Calculated properties

LDA predicts that Hf0.5Zr0.5O2, tetragonal, S.G. P42/nmc, cation sites 3.12% In and 3.12% Ta (no applied stress, one SQS realization with cell contents Hf15Zr15InTaO64) (remark: not checked against measurements) has a shortest edge of the pseudocubic cell of 5.017 Å, a middle edge of the pseudocubic cell of 5.018 Å and a longest edge of the pseudocubic cell of 5.119 Å.

harmonic transition-state theory on optB88-vdW//rev-vdW-DF2 gives the reaction CHCHCHCHCH* → CHCHCCHCH* + H* on Al-terminated θ-CuAl2(001) (remark: the same calculation in rev-vdW-DF2 missed its lab check on barriers) a log10 of the forward rate constant in s⁻¹ (200 °C) of 3.3, a log10 of the forward rate constant in s⁻¹ (300 °C) of 5.1, a log10 of the forward rate constant in s⁻¹ (400 °C) of 6.4 and a log10 of the backward rate constant in s⁻¹ (300 °C, per site at unit coverages) of 4.1.

rev-vdW-DF2 predicts that *BHCl2 → *BCl2 + *H over Cu(111) (remark: not checked against measurements) has a reaction energy (each species adsorbed separately) of 0.28 eV.

ωB97X-D3(BJ) gives gaseous SiF3(dmae) (name: (2-dimethylaminoethoxy)trifluorosilane) a Si-F distance (center to ligand) of 1.609 Å, a Si-O distance of 1.644 Å, a Si-N distance of 2.193 Å, a smallest F-Si-F angle of 97 degrees, a largest F-Si-F angle of 114 degrees and a smallest F-Si-N angle of 83 degrees.

rev-vdW-DF2 gives a 5-layer stack of WSe2 in AbA BcB CbC AcA CaC stacking (sites lettered from the bottom, anions in capitals) (remark: not checked against measurements) a valence band maximum relative to the vacuum above of -5.053 eV and a conduction band minimum relative to the vacuum above of -4.015 eV.

PBE0-D3(BJ) gives the gas-phase reaction Al(dmap)I2 → Al(CH3N(CH2)CH3)I2 + CH3CHO (dmap: 1-dimethylamino-2-propoxide) a magnitude of the transition state's imaginary frequency of 167 cm-1, a C-C distance in the transition state (breaking bond) of 2.526 Å, a Al-O distance in the transition state (breaking bond) of 1.955 Å and a Al-C distance in the transition state (forming bond) of 2.029 Å.

harmonic transition-state theory on RPBE//rev-vdW-DF2 gives the elementary step CNH* → NH* + C* on Al3Ta(110) with Al termination a log10 of the forward rate constant in s⁻¹ (200 °C) of 3.5, a log10 of the forward rate constant in s⁻¹ (300 °C) of 5.1, a log10 of the forward rate constant in s⁻¹ (400 °C) of 6.2 and a log10 of the backward rate constant in s⁻¹ (300 °C, per site at unit coverages) of 1.4.

HSE06 (relaxed in HSE06) predicts that Cl_i in a-In-Ga-O (In:Ga = 1:2) (site with chloride when q = -1, Cl–Ga and Cl–In bond lengths 2.47 and 2.50 Å respectively, n-type limit with E_F at the CBM, vs. 1/2 Cl2) (remark: a learned potential made the glass; not checked against measurements; one site in one model) has a formation energy (charge -1) of -0.39 eV.

r2SCAN+rVV10 predicts that the etch step *NbOF2 + *F → NbOF3(g) (the Nb is an adatom, and takes F from the terrace) on Nb(110) with 7.3 F per nm² on its terrace (1.23 nm² cell) has a Bader charge of the reacting F atom at the transition state of -0.79 e.

r2SCAN+rVV10 predicts that the reaction Hf(NO3)4 → HfN4O12* (with its ring open) on Co (0001), bare (0.84 nm² periodic slab model) (remark: not checked against measurements) has a reaction energy (from the separated reactants to the adsorbed products, with the surface annealed) of -4.79 eV.

r2SCAN+rVV10 gives monoclinic Hf0.5Zr0.5O2 (P21/c) alloyed with Ge at 9.38% of the metal sites (no applied stress, one SQS realization with cell contents Zr15Hf14Ge3O64) a mean Bader charge of Ge of 2.52 e, a mean Bader charge of Hf of 2.72 e, a mean Bader charge of Zr of 2.68 e and a mean Bader charge of O of -1.34 e.

scalar-relativistic r2SCAN gives a single gas-phase pair of neutral I and Hf atoms (pair potential normalized to the Coulomb repulsion of the bare nuclei, lowest electronic state obtained) (remark: not checked against measurements; lacks spin-orbit coupling, which matters here) a screening function (1.1 Å apart) of 0.00392, a screening function (1.2 Å apart) of 0.00285, a screening function (1.3 Å apart) of 0.00208, a screening function (1.4 Å apart) of 0.00152, a screening function (1.5 Å apart) of 0.00109 and a screening function (1.6 Å apart) of 0.000775.

harmonic transition-state theory on r2SCAN+rVV10//rev-vdW-DF2 predicts that the reaction SiH2Cl2* → SiH2Cl* + Cl* on Mo(321) (remark: the same calculation in rev-vdW-DF2 missed its lab check on barriers; it probably has a faster way to split; the saddle is mainly another motion than the bond's breaking; further bonds break past the saddle) has a log10 of the forward rate constant in s⁻¹ (200 °C) of 12.2, a log10 of the forward rate constant in s⁻¹ (300 °C) of 12.3, a log10 of the forward rate constant in s⁻¹ (400 °C) of 12.4, a log10 of the backward rate constant in s⁻¹ (300 °C, per site at unit coverages) of -20.9 and a log10 of the reaction probability per collision from the gas (300 °C) of 0.0.

CCSD(T)//ωB97X-D3(BJ) gives the gas-phase dissociative ionization e⁻ + Ga(NCO) → Ga⁺ + NCO + 2 e⁻ (remark: not checked against measurements) a thermochemical threshold energy at 0 K of 10.62 eV.

rev-vdW-DF2 with HSE06 band edges predicts that a Cr_i center in In3AlAs4 [P-43m] (ordered alloy, chemical potentials referenced to the elemental phases) (remark: a lower state may be missing; not checked against measurements) has a formation energy with Fermi level in mid gap of 1.68 eV and a most stable charge with Fermi level in mid gap of 1 e.

HSE gives the C_i-Sb_Si complex in silicon (net charge +2, electron spin 1/2, roughly Cs local symmetry) a net spin on all the C atoms of 0.55 electrons, a net spin on all the Sb atoms of 0.00 electrons and a net spin on all the Si atoms of 0.45 electrons.

HSE predicts that In on Ge's site in rutile GeO2 [P42/mnm] (charge -1) has an on-site force constant of In (softest direction) of 17.8 eV/Å², an on-site force constant of In (intermediate direction) of 24.9 eV/Å² and an on-site force constant of In (stiffest direction) of 36.9 eV/Å².

r²SCAN gives an O atom (bonded to 2 In, 1 Ga and 1 Zn; 3.92 Å from the defect) at an O vacancy holding one H (charge +1; as H on metal; the missing O was bonded to 1 In and 2 Zn; nearest metals Zn at 1.8 Å, In at 2.2 Å, Zn at 2.3 Å, In at 2.8 Å and Ga at 3.1 Å) in non-crystalline InGaZnO4 formed by cooling at 270 kelvin per picosecond (remark: not checked against measurements; a learned potential made the glass; includes a lasting rearrangement of the glass; without the cell's charged background, about 0.2 eV higher per unit of positive charge; with the core hole its sign may differ) an initial-state O 1s binding-energy shift (relative to its element's mean in the defect-free film) of -0.01 eV and an initial-state O 1s binding-energy shift (relative to the same atom without the defect) of -0.06 eV.

RPBE//r2SCAN+rVV10 predicts that a neutral Sb atom on Si's site in adsorbate-free Si(001)-(2×1) strained biaxially by −1.5% in the surface plane (2.29 nm² simulation cell) (remark: r2SCAN+rVV10 missed its lab check; may include the trapping of the dopant's carrier) has a segregation energy from the ninth atomic layer to the top atomic layer (negative if favourable) of -1.70 eV, a segregation energy from the ninth atomic layer to the second atomic layer (negative if favourable) of -0.46 eV, a segregation energy from the ninth atomic layer to the third atomic layer (between the dimer rows) (negative if favourable) of -0.33 eV, a segregation energy from the ninth atomic layer to the third atomic layer (under a dimer row) (negative if favourable) of -0.16 eV, a segregation energy from the ninth atomic layer to the fourth atomic layer (between the dimer rows) (negative if favourable) of -0.31 eV and a segregation energy from the ninth atomic layer to the fourth atomic layer (under a dimer row) (negative if favourable) of -0.18 eV.

transition-state theory on rev-vdW-DF2//r2SCAN+rVV10 gives the reaction H* + H* → H2(g) (recombinative desorption) at neighbouring atoms of two dimers in one row (Si-H and Si-H) on otherwise adsorbate-free Si(001) 2×1 surface with one As atom in the subsurface directly under the adsorption site (2.36 nm² simulation cell) (remark: r2SCAN+rVV10 missed its lab check on barriers; a bare dimer is flat rather than buckled in some state; its electronic state is in doubt; the path was followed in a higher electronic state) a log10 of the rate constant of crossing the barrier in s⁻¹ (400 °C) of -3.0, a log10 of the rate constant of crossing the barrier in s⁻¹ (600 °C) of 0.9, a log10 of the rate constant of crossing the barrier in s⁻¹ (800 °C) of 3.4 and a log10 of the rate constant of crossing the barrier in s⁻¹ (1000 °C) of 5.1.

HSE06 on r2SCAN geometries predicts that a Zn atom (neighbours O at 1.94, 1.97, 2.01 and 2.05 Å; nearest metal In at 2.96 Å; 4.77 Å from the defect) at an O vacancy (charge +1; the missing O was bonded to 1 In, 1 Ga and 1 Zn; nearest metals Ga at 2.0 Å, Zn at 2.0 Å, In at 2.9 Å, Ga at 3.1 Å and Ga at 3.2 Å) in amorphous In-Ga-Zn oxide (In:Ga:Zn = 1:2:1) (remark: a learned potential made the glass; this form is never the stable one in HSE06) has a net s spin on the atom (in its PAW sphere) of 0.003 electrons, a net p spin on the atom (in its PAW sphere) of 0.002 electrons and a net d spin on the atom (in its PAW sphere) of 0.001 electrons.

HSE predicts that a regular Hf-O bond near the interface of orthorhombic Hf0.5Zr0.5O2(100) on amorphous SiO2 (0.2 Å into the orthorhombic Hf0.5Zr0.5O2 from interface 1, total charge 0, reaction: Hf-O + H2 → Hf-H + H-O) (remark: one path at one site in one model; not checked against measurements) has a forward barrier of 2.28 eV, a reverse barrier of 1.88 eV and a reaction energy (final less initial state) of 0.40 eV.

RPBE predicts that Ru [P63/mmc] (in shear on (11-22) along [11-2-3], other stresses relaxed) (remark: the same calculation in r2SCAN missed its lab check) has an ideal shear strength (first peak of the true stress) of 21.3 GPa.

HSE06 on r2SCAN+rVV10 geometries predicts that the ferroelectric orthorhombic phase of HfO2 with 25% Zr on cation sites, the dopants filling neighbouring cation layers perpendicular to [100] one after another (Hf24Zr8O64 supercell, zero stress) has a calculated band gap (counting any defect levels) of 5.8 eV.

RPBE ΔSCF on r2SCAN+rVV10 geometries gives an F atom (bonded to Ir of the surface; one of 2 alike) of reacted SF4 (split into F2OS (with O from the slab, on Ir) and 2 × F (on Ir)) on p(2×2)-O/Ir(111) (0.25 ML, fcc hollow) (areal coverage of 0.98 per square nanometer) (remark: its lab check passed, but had no case like this; other products may be lower) a core-level F 1s binding energy (from the Fermi level, calibrated to one measured line) of 681.95 eV.

r2SCAN+rVV10 gives butanethiol adsorbed on methyl-functionalized amorphous SiO2 (model of SiOCH) with 2.8 Si-CH3/nm² and 1.4 OH/nm² (1.45 nm² periodic slab model) (remark: one patch of a glass that a learned potential made; the slab may have a lower form) a shortest distance from the molecule's S to the surface's H of 2.22 Å, a shortest distance from the molecule's H to the surface's O of 2.27 Å and a net Bader charge of the adsorbed molecule of 0.06 e.

r2SCAN + transition-state theory with a kT/h prefactor gives a Si dangling bond (backed by two Si and one O) near the interface of SiO2 on Si(001) (model 3) (0.7 Å into the Si from interface 2, total charge 0, reaction: Si• + H2 → Si-H + H) (remark: one path at one site in one model; the released atom ends up bonded, not free; the same calculation in HSE06 missed its lab check) a log10 of the zero-point-corrected forward rate per second (at 125 °C) of 9.1, a log10 of the zero-point-corrected forward rate per second (at 400 °C) of 10.9, a log10 of the zero-point-corrected reverse rate per second (at 125 °C) of 8.6 and a log10 of the zero-point-corrected reverse rate per second (at 400 °C) of 10.6.

optB88-vdW//rev-vdW-DF2 gives the reaction CH3C(CH)N* → CH3CN* + CH* on W(110) (remark: the same calculation in rev-vdW-DF2 missed its lab check) an activation barrier from the adsorbed reactant of 0.73 eV.

PBE0-D3(BJ)//ωB97X-D3(BJ) predicts that the gas-phase dissociative ionization e⁻ + Ni(MeCp)(allyl) → Ni(MeCp)⁺ + allyl + 2 e⁻ (remark: not checked against measurements; the double hybrid and the other functionals disagree; a ground state's spin is unsure) has a thermochemical threshold energy at 0 K of 9.51 eV.

DD-PBE0 on HSE06 geometries gives the Vac_O-N_O complex in hafnon (hafnium silicate) (charge 0, spin 1/2, about Cs symmetry, nucleus: O with 1 Si at 1.63 Å and 2 Hf at 2.14 to 2.22 Å, 3.5 Å from the atom with the most spin, mean of 2 alike) (remark: this charge is never the stable one) an isotropic ¹⁷O hyperfine coupling a of -7.49 MHz, an axial ¹⁷O hyperfine coupling b (A∥ = a + 2b) of -2.71 MHz, a quadrupole coupling eQVzz/h of ¹⁷O of -2.59 MHz and a net spin on the atom (in its Voronoi cell) of 0.032 electrons.

ωB97X-D3(BJ) gives gaseous MoMe2⁺ (quartet, cation of: dimethylmolybdenum) a Mo-C distance (center to ligand) of 2.047 Å and a C-Mo-C angle of 114 degrees.

HSE06 on r2SCAN+rVV10 geometries gives wurtzite Ga0.75Sc0.25N with La on 8.33% of the cation sites (stress-free, one quasi-random Ga32Sc12La4N48 cell, lowest unconstrained path found for polarization reversal in 48 formula units) a calculated band gap (at the transition state) of 2.8 eV.